| Compound | Case | Method | Remark | Result |
|---|---|---|---|---|
| the reaction AlHI* → AlI* + H* on Mo(110) | - | optB88-vdW//rev-vdW-DF2 | this method puts whole depositions too far uphill; an adsorbate has partly split | reaction energy with each species adsorbed separately -0.23 eV |
| surface dissociation step NH₂* + * → NH* + H* on Al/Ir-terminated IrAl(110) | - | rev-vdW-DF2 | not checked against measurements | reaction energy with each species adsorbed separately -0.21 eV |
| dissociation of adsorbed C₂H₆ into adsorbed C₂H₅ and an adsorbed H atom on Al-terminated γ-TiAl(110) | - | optB88-vdW//rev-vdW-DF2 | not checked against measurements | reaction energy with each species adsorbed separately 0.16 eV |
| amorphous SiO₂ with 4.1 OH per 100 Å² of surface | reaction O-H* + HfCp(NMe2)3 → O-Hf(C5H5)(NMe2)2* + HNMe2 (HfCp(NMe2)3 = (cyclopentadienyl)tris(dimethylamido)hafnium) at a full inhibitor layer of trimethoxy(propyl)silane (bound by Si(nPr)(OMe)3 + H* → SiC5H13O2* + CH4O; 2.8 per nm²), less one molecule per cell,, 1.45 nm² of surface per supercell | ωB97M-V//r²SCAN+rVV10 | not checked against measurements; one patch of a glass that a learned potential made; the slab has a lower form | reaction energy from the separated reactants to the separated products -0.85 eV |
| elementary step CH₃NH₂* → CH₃* + NH₂* over (Ni,Si)-terminated NiSi(010) indexed with b < a < c | - | rev-vdW-DF2 | not checked against measurements | reaction energy with each species adsorbed separately -0.81 eV |
| Al(CH₃)₂ClF(ads) → Al(CH₃)ClF(ads) + CH₃(ads) on mixed-terminated (Al/Rh) RhAl(110) | - | RPBE//rev-vdW-DF2 | this method puts whole depositions too far uphill | reaction energy with each species adsorbed separately -0.28 eV |
| the reaction N2* → 2 N* on Si-terminated PtSi(011) (axes b < a < c) | - | RPBE//rev-vdW-DF2 | not checked against measurements; the surface itself rearranges | reaction energy with each species adsorbed separately 1.86 eV |
| adsorbed H₂O + adsorbed F → adsorbed HF + adsorbed OH on Si-terminated tetragonal WSi₂(112) | - | r²SCAN+rVV10//rev-vdW-DF2 | not checked against measurements | reaction energy with each species adsorbed separately 0.68 eV |
| amorphous Ta₂O₅ with 4.7 OH per 100 Å² of surface | reaction [C2H5O]* + Hf(NMe2)4 → NMe2* + [C2H5O]Hf(NMe2)3 (Hf(NMe2)4 = tetrakis(dimethylamido)hafnium) at a full inhibitor layer of ethanol (bound by EtOH + OH* → C2H5O* + H2O; 4.7 per nm²), less one molecule per cell,, 1.27 nm² of surface per supercell | HSE06-D3(BJ)//r²SCAN+rVV10 | not checked against measurements; in the adsorbed product the ligand only bridges to the surface; one patch of a glass that a learned potential made; the slab has a lower form | reaction energy before product desorption, relative to the separated reactants -1.74 eV |
| CHOH* → COH* + H* on W(110) | - | optB88-vdW//rev-vdW-DF2 | not checked against measurements | reaction energy with each species adsorbed separately -0.83 eV |
| SiOₓ (amorphous, x = 1.5, cell formula Si₄₄O₆₆) | reaction Si-O + HF → Si-F + H-O of one molecule with one Si-O bond, at one 1.65 Å bond picked for a low product, with the attacked Si bonded to 2 O and 2 Si, and the leaving O to 2 Si at an angle of 153° to the bond | r²SCAN on r²SCAN+rVV10 geometries | the same calculation in r2SCAN+rVV10 missed its lab check on reaction energies; the glass is a bond-switching model | energy change on reaction, starting from the free gas and the gas-free glass (negative when favoured) -0.55 eV |
| amorphous Al₂O₃ with 7.2 OH per 100 Å² of surface | reaction O-H* + Mo(MeCp)(CO)2(NO) → O-Mo(CO)2(NO)* + MeCpH (Mo(MeCp)(CO)2(NO) = dicarbonyl(methylcyclopentadienyl)(nitrosyl)molybdenum) at a full inhibitor layer of (dimethylamino)trimethylsilane (bound by SiMe3(NMe2) + H* → SiC3H9* + C2H7N; 2.7 per nm²), 1.11 nm² of surface per supercell | HSE06-D3(BJ)//r²SCAN+rVV10 | not checked against measurements; one patch of a glass that a learned potential made; the slab has a lower form | reaction energy before product desorption, relative to the separated reactants 1.95 eV; reaction energy from the separated reactants to the separated products 1.08 eV |
| reaction Al(CH3CH(CH2)CH3)2(Cp)* → Al(CH3CH(CH2)CH3)(Cp)* + CH3CH(CH2)CH3* on Al-terminated θ-CuAl2(001) | - | RPBE//rev-vdW-DF2 | this method puts whole depositions too far uphill; a bond is so stretched that an adsorbate may be little more than its pieces | reaction energy with each species adsorbed separately -0.55 eV |
| Ru(0001) with 1.0 F per nm² on its terrace | etch step *RuOF2 + *F → RuOF3(g) (the Ru is an adatom, and takes F from the terrace), 1.01 nm² cell | r²SCAN+rVV10 | not checked against measurements | reaction energy with the products still adsorbed 0.54 eV; E(adsorbed product, lowest form found) − E(reactant state) 0.16 eV |
| splitting of cyclo[CH₂CH₂CH₂CH₂CH₂CH₂CH₂CH₂] into cyclo[CH₂CH₂CH₂CH₂CH₂CH₂CH₂CH] and atomic hydrogen on silicon-terminated IrSi(011) (all species adsorbed, axes b < a < c) | - | r²SCAN+rVV10//rev-vdW-DF2 | not checked against measurements | reaction energy with each species adsorbed separately -0.62 eV |
| MoNF₄(ad) → MoF₄(ad) + N(ad) on β-Mo₂N(001) (Mo/N-terminated) | - | optB88-vdW//rev-vdW-DF2 | this method puts whole depositions too far uphill | reaction energy with each species adsorbed separately -0.35 eV |
| amorphous Si3N4 with 4.3 NH2 and 4.3 NH per nm² | etch step (*N)3SiF + HF(g) + NH3(g) → (*N)2SiF2 + *NH + NH3(g) (HF breaking the Si-N back bond, with NH3 as the proton's relay), at the Si that starts bonded to F at 1.61, N at 1.74, N at 1.74 and N at 1.75 Å, whose 1.74 Å bond breaks, 1.16 nm² cell | HSE06-D3(BJ)//r²SCAN+rVV10 | not checked against measurements; its edge-sharing tetrahedra may be unusually reactive; one patch of a glass that a learned potential made; one site of one small amorphous model; the surface is metastable, as it has a lower form | reaction energy from separated reactants to separated products -1.06 eV; final-state energy relative to the separated reactants (products still adsorbed) -1.29 eV; desorption energy E_des of the volatile product 0.23 eV |
| *Al(CH₃)₃ + *TiBr₄ → *Al(CH₃)₃Br + *TiBr₃ on Al-terminated Al₃Ti(110) | - | optB88-vdW//rev-vdW-DF2 | this method puts whole depositions too far uphill; the program warned about an electronic state | reaction energy with each species adsorbed separately 0.34 eV |
| the reaction SiF2I* → SiFI* + F* on Si-terminated MnP-type RhSi(011) (axes b < a < c) | - | RPBE//rev-vdW-DF2 | not checked against measurements | reaction energy with each species adsorbed separately -0.45 eV |
| CHOH(ads) → CH(ads) + OH(ads) on Rh(211) | - | optB88-vdW//rev-vdW-DF2 | not checked against measurements | reaction energy with each species adsorbed separately -0.72 eV |
| NHN* → NH* + N* on Ni(111) | - | r²SCAN+rVV10//rev-vdW-DF2 | not checked against measurements | reaction energy with each species adsorbed separately -1.53 eV |
| clean Si(001)-(2×1) apart from the reaction site | reaction Si2H5* → SiH2* + SiH3* (decomposition of an adsorbed fragment; the group's SiH3 moves to a surface Si atom that is three or more bonds from its site, and its Si atom bonds to a surface Si atom that is bonded to its site) at neighbouring atoms of two dimers in one row (Si-Si2H5 and Si-H), slab model with a 2.36 nm² lateral cell | r²SCAN+rVV10 | not checked against measurements; a bare dimer is flat rather than buckled in some state | reaction energy -0.83 eV |
| amorphous-phase Si₄O₅N₂ | reaction Si-O + HF → Si-F + H-O of one molecule with one Si-O bond, average of 3 typical bonds | rev-vdW-DF2 on r²SCAN+rVV10 geometries | the same calculation in r2SCAN+rVV10 missed its lab check on reaction energies; a learned potential made the glass; at some sites the attacked bond doesn't fully break | energy change on reaction, starting from the free gas and the gas-free glass (negative when favoured) 0.42 eV |
| the reaction SiClCH2CHCH2* → SiCH2CHCH2* + Cl* on Ni-terminated δ-Ni2Si(100) (axes b < a < c) | - | optB88-vdW//rev-vdW-DF2 | not checked against measurements | reaction energy with each species adsorbed separately -0.16 eV |
| amorphous TiO₂ with 4.1 OH per 100 Å² of surface | reaction [C2H5O]* + Ru(tmm)(CO)3 → [C2H5O]Ru(tmm)(CO)2* + CO (Ru(tmm)(CO)3 = tricarbonyl(trimethylenemethane)ruthenium) at a full inhibitor layer of ethanol (bound by EtOH + OH* → C2H5O* + H2O; 4.1 per nm²), 1.46 nm² of surface per supercell | HSE06-D3(BJ)//r²SCAN+rVV10 | not checked against measurements; one patch of a glass that a learned potential made | reaction energy before product desorption, relative to the separated reactants 0.59 eV |
| borosilicate glass with an atomic ratio B:Si = 4:15 (modeled as Si₃₀B₈O₇₂) | reaction B-O + H2O → B-OH + H-O of one molecule with one B-O bond, min. found across such bonds | r²SCAN on r²SCAN+rVV10 geometries | the same calculation in r2SCAN+rVV10 missed its lab check on reaction energies; the glass is a bond-switching model | energy change on reaction, starting from the free gas and the gas-free glass (negative when favoured) -0.71 eV |
| the reaction C2H5* → CH3CH* + H* on Si-terminated C49-TiSi2(021) (axes a < c < b) | - | rev-vdW-DF2 | not checked against measurements | reaction energy with each species adsorbed separately 0.48 eV |
| surface dissociation step CH₂CHCH₂* + * → CH₂CHCH* + H* on Al/Ni-terminated NiAl(110) | - | r²SCAN+rVV10//rev-vdW-DF2 | not checked against measurements | reaction energy with each species adsorbed separately 0.00 eV |
| bare Pt(111) | reaction MoO2Cl2 → MoO2Cl* + Cl* at a full inhibitor layer of ethanol (bound by EtOH → C2H5O* + ½ H2; 4.2 per nm²), 1.67 nm² cell | optB88-vdW//r²SCAN+rVV10 | not checked against measurements; the inhibitors move aside, over an unknown barrier; the reference layer relaxed to a lower form | reaction energy before product desorption, relative to the separated reactants -0.37 eV |
| reaction Si(CH3)(N(C(CH3)(NCH3))(CH3))* → Me-amd* + SiCH3* on Ir(111) | Me-amd: N,N'-dimethylacetamidinate | RPBE//rev-vdW-DF2 | not checked against measurements | reaction energy with each species adsorbed separately -0.60 eV |
| amorphous HfO₂ with 6.7 OH per 100 Å² of surface | reaction O-[C3H9Si]* + MoO2Cl2 → O-MoOCl2(O[C3H9Si])* at a full inhibitor layer of (dimethylamino)trimethylsilane (bound by SiMe3(NMe2) + H* → SiC3H9* + C2H7N; 2.5 per nm²), 1.19 nm² of surface per supercell | rev-vdW-DF2//r²SCAN+rVV10 | not checked against measurements; one patch of a glass that a learned potential made | reaction energy before product desorption, relative to the separated reactants -0.85 eV |
| bond cleavage in adsorbed SiF₄ yielding SiF₃* + F* on the Mo/Si termination of tetragonal MoSi₂(110) | - | rev-vdW-DF2 | not checked against measurements | reaction energy with each species adsorbed separately -0.52 eV |